Simulation summary

Task: estimate the binary-encounter-Bethe (BEB) theory on Hartree-Fock orbitals with an ωB97M-V threshold result for gaseous Ru(EtCp)(dmpd) (name: (2,4-dimethylpentadienyl)(ethylcyclopentadienyl)ruthenium (DER)) (remark: not checked against measurements).
Answer: Maxwellian EII rate coefficient at kT_e = 2 eV 2.3e-15 m³/s, Maxwellian EII rate coefficient at kT_e = 3 eV 1.3e-14 m³/s and Maxwellian EII rate coefficient at kT_e = 5 eV 6.5e-14 m³/s

Q: What does HSE06 on r²SCAN geometries give for an O atom (bonded to 2 In and 2 Zn; to 2 In and 3 Zn without the defect; 2.38 Å from the defect) at interstitial H (charge -1; as a hydroxyl; nearest metals Zn at 2.5 Å, Zn at 2.6 Å, Zn at 2.7 Å, Zn at 2.8 Å and Zn at 2.9 Å) in a-InZnO (In:Zn = 1:2) (remark: such values missed their lab check; a learned potential made the glass; it may ionize in a larger cell; metals trap two of the electrons, and in HSE06 such forms are almost never as stable as charge +1; includes a lasting rearrangement of the glass)?
A: The ¹⁷O quadrupole coupling constant (C_Q) is -3.62 MHz.

Q: What does PBEsol on r²SCAN geometries give for Ti on Ta's site in amorphous Ni50Ta50 (mean over sites) (remark: not checked against measurements; a learned potential made the glass; only 2 sites gave a value; sites were chosen for an easy hop of the host's atom)?
A: The vacancy binding energy, Eb, with a neighbouring Ta vacancy (positive if attractive) is 0.08 eV and the migration energy for exchange with a neighbouring Ta vacancy is 0.08 eV.

Task: estimate the r²SCAN+rVV10 result for the ligand transfer O* + POCl3 → O-POCl2* + Cl*, which hands Cl to a top Mo atom (originally bonded to 6 O) on bare alpha-MoO3(010) (cell area 1.29 nm²) (remark: the slab may be too thin).
Answer: ZPE correction to Ea (from the adsorbed state) -0.02 eV, zero-point energy correction to the transition-state energy, relative to the separated reactants 0.01 eV, zero-point energy correction to the pre-reaction adsorption energy 0.02 eV and reaction ZPE change, ΔZPE_rxn (product minus separated reactants) 0.03 eV

Q: What does r²SCAN give for an O atom (bonded to 1 In, 2 Ga and 1 Zn; 2.51 Å from the defect) at an O vacancy (charge +2; the missing O was bonded to 2 In, 1 Ga and 1 Zn; nearest metals In at 2.3 Å, Zn at 2.3 Å, In at 2.9 Å, Ga at 2.9 Å and Ga at 3.4 Å) in amorphous 2:3:1 indium-gallium-zinc oxide (remark: not checked against measurements; a learned potential made the glass; without the cell's charged background, about 0.2 eV higher per unit of positive charge; with the core hole its sign may differ)?
A: The O 1s XPS binding energy shift (initial-state approximation) referenced to the mean of all O sites in the defect-free film is 0.55 eV and the initial-state O 1s core-level binding energy shift relative to the same atom in the defect-free structure is 0.54 eV.

Q: What does r²SCAN give for Rh_Al in ordered In0.5Al0.5P [P-4m2, #115] (remark: this charge state isn't settled)?
A: The shortest Rh–P separation, defect charge 0 is 2.30 angstrom, the displacement of Rh from the lattice site in charge state 0 is 0.25 angstrom, the shortest Rh–P separation, defect charge -1 is 2.31 angstrom, the displacement of Rh from the lattice site in charge state -1 is 0.23 angstrom, the shortest Rh–P separation, defect charge -2 is 2.33 angstrom and the displacement of Rh from the lattice site in charge state -2 is 0.20 angstrom.

Q: What does r²SCAN molecular dynamics give for the In primary knock-on atom (PKA) in ordered In0.5Ga0.5As (CuAu-ordered zinc-blende lattice, recoiling atom coordinated by 4 As, 144-atom supercell at 0 K, launched along [-0.48 -0.73 1] (14° from the nearest bonded neighbour), 0.6 Å impact parameter on the As atom 2.5 Å ahead, one trajectory, recoil energy 10.9 eV)?
A: The PE at 7.85 fs, referenced to the perfect lattice is 0.65 eV, the PE at 10.56 fs, referenced to the perfect lattice is 1.26 eV, the PE at 16.32 fs, referenced to the perfect lattice is 3.15 eV, the PE at 23.13 fs, referenced to the perfect lattice is 4.84 eV, the PE at 34.17 fs, referenced to the perfect lattice is 3.17 eV and the PE at 50.65 fs, referenced to the perfect lattice is 3.09 eV.

Task: estimate the TASK on r²SCAN geometries result for In2O3 (Ia-3) with Se on 6.25% of the In sites (1.9×10²¹ cm⁻³) (periodic array of neutral dopants, site beside 6 O, at the undoped r2SCAN lattice, site symmetry 1, no spin-orbit coupling) (remark: the same calculation in HSE06 missed its lab check; another form is close in energy, and other methods may prefer it).
Answer: increase in the optical gap ΔEg,opt (undoped host, rigid bands, equal electron density) 1.623 eV, rigid-band electron optical effective mass of the undoped host at equal carrier density 0.461 mₑ and unscreened plasma energy of the undoped host in the rigid-band approximation at the same electron concentration 2.39 eV

Task: estimate the ωB97M-V/SMD//B3LYP-D4 result for the Ge(SiH3)(OH)F-SiH3 SiGe cluster at the second transition state of aqueous H2O2 oxidation of its Ge-Si bond (3 further explicit waters, etchant at 1 mol/L, multistep oxidation; at this point: Ge-Si breaks and 2 H transfers).
Answer: Ge-Si Wiberg bond order (bond to the leaving group) 0.52, charge of the central Ge in Knizia's intrinsic atomic orbital scheme 0.64 e and IAO charge on the leaving Si 0.78 e

Q: What does GGA-PBEsol give for the band of the Ru-N stretch of NH bonded to N and Ru (one mode per cell) at the reacting site after the step O-Ru(EtCp)* + N2H4 → O-Ru(NHNH2)* + EtCpH (earlier: Ru(EtCp)(dmpd) binds at O-H and loses dmpd as Hdmpd; dmpd = 2,4-dimethylpentadienyl) on hydroxylated α-cristobalite SiO2(101) (single silanols, 4.9 OH/nm²) (simulation cell of 1.6 nm²) (remark: the product may have lower forms)?
A: The ⟨d⟩ of the stretching bonds is 1.993 angstrom.

Q: What does rev-vdW-DF2//r²SCAN+rVV10 give for TaCl5 adsorbed on monolayer WS2 (freestanding) (molecular adsorption, coverage 0.72 nm⁻²) (remark: not checked against measurements)?
A: The binding energy to the surface (negative if bound) is -0.42 eV.

Q: What does transition-state theory on r²SCAN+rVV10 give for a single Mn adatom on Zn(0001) (remark: this method missed its lab check on barriers; functionals disagree on its spin; only a scale, as the barrier is under 3 kT)?
A: The single-path hopping rate in the most favourable direction at 25 °C is 9.2e+11 s⁻¹, the single-path hopping rate in the most favourable direction at 100 °C is 1e+12 s⁻¹, the single-path hopping rate in the most favourable direction at 250 °C is 1.2e+12 s⁻¹ and the single-path hopping rate in the most favourable direction at 400 °C is 1.2e+12 s⁻¹.